Task: estimate the r2SCAN result for a Ga atom (bonded to 5 O; 2.56 Å from the defect) at interstitial H (charge +1; as a hydroxyl; nearest metals Zn at 2.3 Å, In at 2.4 Å, Ga at 2.6 Å, In at 2.6 Å and Ga at 2.8 Å) in amorphous indium gallium zinc oxide with an atomic ratio of In:Ga:Zn = 1:2:1 (remark: such values missed their lab check; a learned potential made the glass).
Answer: C_Q(⁷¹Ga) -27.5 MHz and EFG asymmetry parameter η 0.36

Q: What does transition-state theory on HSE06-D3(BJ)//r2SCAN+rVV10 with a ωB97M-V cluster correction give for the etch step (*O)SiF3 + Cl(g) → *O• + SiClF3(g) (Cl• breaking the last Si-O back bond, from the Si side; once the site has reacted with 1 HF) on α-quartz SiO2(0001) surface with a coverage of 9.7 F per nm² (1.44 nm^2 surface supercell) (remark: r2SCAN+rVV10 missed its lab check on barriers; semilocal DFT tends to lower or remove radicals' barriers; without the halogen atom's spin-orbit coupling)?
A: The base-10 logarithm of the forward rate per unoccupied site in s⁻¹, from the gas at 1 Torr, 25 °C is -22.6, the base-10 logarithm of the forward rate per unoccupied site in s⁻¹, from the gas at 1 Torr, 250 °C is -11.2 and the base-10 logarithm of the forward rate per unoccupied site in s⁻¹, from the gas at 1 Torr, 600 °C is -5.0.

Task: estimate the rev-vdW-DF2 result for SiI adsorbed on silicon-terminated NbSi2(10-12) after deposition of 15.6 at./nm² of silicon (cell cross-section 1.53 nm^2) (remark: the surface itself rearranges; an adsorbed state may be short-lived; the layer has a lower arrangement that the search missed; the layer is metastable).
Answer: nearest-neighbour distance from adsorbate Si to surface Si 2.46 Å and internal Si-I bond length of the adsorbate 2.50 Å

Task: estimate the r2SCAN+rVV10 result for the etch step (*Si)(*SiH)2SiBr + HBr(g) → (*SiH)2SiBr2 + *SiH (HBr breaking the Si-Si back bond) on H-terminated Si(110) (one H per surface Si atom) (supercell cross-section 1.25 nm²).
Answer: difference in outward supercell dipole between the transition state and the starting surface (TS minus surface) -0.03 e Å, Hirshfeld (stockholder) charge of the reacting bromine atom in the activated complex 0.19 e, Hirshfeld (stockholder) charge of the reacting hydrogen atom in the activated complex 0.05 e and outward supercell dipole with surface-bound products minus that of the starting surface -0.12 e Å